Calculated properties

| Compound | Symmetry | Functional | Result |
|---|---|---|---|
| MgCdZn2O4 | P3m1 | SevenNet-l3i5 (machine-learned potential) | elastic stiffness constant C44 27.87 GPa; νH 0.370; longitudinal sound velocity vl (polycrystalline) 5.562 km/s; polycrystalline transverse sound velocity 2.530 km/s; θD from elastic constants 357.0 K |
| CoPt3Pd8Ni4 | R3m | EAM (force field) | elastic stiffness constant C44 50.93 GPa; highest Γ-point phonon frequency of the simulation cell 269.8 cm^-1 |